Simulation summary

Am2AsP (P4/mmm)
functional: r2SCAN
net magnetic moment μ: 3.00 μ_B/atom